Simulation summary

PtBa₂O₄ [I4/mmm] by r2SCAN -> real permittivity ε′ at 633 nm 4.7, absorptive part ε_2 of the complex permittivity for 633 nm light 4.8
CrRh2O6 [P-31m] by r2SCAN -> number of 3d electrons per chromium atom in filled states 4.0, occupied Cr 3d band center relative to the Fermi level -3.25 eV, number of 4d electrons per rhodium atom in filled states 7.0, occupied Rh 4d band center relative to the Fermi level -3.74 eV, number of 2p electrons per oxygen atom in filled states 4.8, occupied O 2p band center relative to the Fermi level -4.45 eV
AuRa₂ [Pnnm] by r2SCAN -> unscreened Drude ħω_p 2.53 eV, smallest principal value of unscreened ħω_p 2.03 eV, lowest plasmon frequency 3.69 eV, width of the transparency window above the plasmon 0.00 eV, localised surface plasmon Q factor (−ε_1/ε_2) for 633 nm light 0.60, solar absorptance α_s (opaque) 40 %
Pb₂AsI [R3̄m] by r²SCAN+rVV10 -> N(E_F) with SOC 0.06 per eV per atom
RbPuH2Cl8 [P-1] by r²SCAN+rVV10 -> saturation magnetisation μ_0M_s 0.10 T
CaKCsH₄ [I4mm] by r2SCAN -> in-plane (ab) electron effective mass 0.57 m_e, electron effective mass along [001] 19 m_e
BaLa2TeO7 [P21/c] by r²SCAN with spin–orbit coupling -> valence-band spin splitting Δ_v 0.00 meV, valence-band spin-splitting coefficient α 0.00 eV Å, spin splitting of the conduction band 0.00 meV, conduction-band spin-splitting coefficient α 0.00 eV Å
Tl₂RbFrCl₈ [I4̄] by r²SCAN+rVV10 -> V_zz at the Fr nucleus 1.29 ×10²¹ V/m², EFG asymmetry parameter η at the Fr site 0.00, V_zz at the Rb nucleus 0.30 ×10²¹ V/m², EFG asymmetry parameter η at the Rb site 0.00, Rb NQCC (absolute value) 0.982 MHz, highest-frequency Rb NQR line 0.491 MHz
Fe₂OF₃ [Amm2] by r²SCAN+U -> ΔH_f -2.30 eV/atom
BiCa₃P [P2₁/m] by r²SCAN+rVV10 -> b-axis hole effective mass 0.15 m_e, hole effective mass m_h* at 7° from [100] 6.0 m_e, hole effective mass at 7° from the c* axis 28 m_e
Na2LiGaBr4 [Imma] by r²SCAN+rVV10 shifted to the HSE06 gap -> static index of refraction (electronic only) 1.92, electronic contribution to the dielectric constant 3.67, 589 nm refractive index 1.98, birefringence in the long-wavelength limit 0.015, Δn(589 nm) 0.019, Abbe value 20
TaThLa₂O₆Cl₃ [Pm] by r2SCAN -> number of 5d electrons per lanthanum atom in filled states 1.1, band center ε_5d − E_VBM of occupied La states -2.48 eV, number of 4f electrons per lanthanum atom in filled states 0.2, band center ε_4f − E_VBM of occupied La states -1.44 eV, number of 6d electrons per thorium atom in filled states 1.4, band center ε_6d − E_VBM of occupied Th states -2.93 eV
CuPtRhHf [Pmmm] by r2SCAN -> V_zz at the Cu nucleus -2.99 ×10²¹ V/m², EFG asymmetry parameter η at the Cu site 0.09, Cu NQCC (absolute value) 15.9 MHz, highest-frequency Cu NQR line 7.96 MHz
Tl2BaNb2O7 [C2/m] by HSE06 -> computed bandgap 2.60 eV
Ni5Zn [Pmmn] by r2SCAN -> smallest nickel–nickel separation d_min 2.44 Å, minimum nickel–zinc bond distance d_min 2.48 Å
AlTi₄N₂ [Cmcm] by r2SCAN -> Ti 3d contribution to N(E_F) in states per eV per Ti atom 0.72, Al 3p contribution to N(E_F) in states per eV per Al atom 0.13, N 2p contribution to N(E_F) in states per eV per N atom 0.045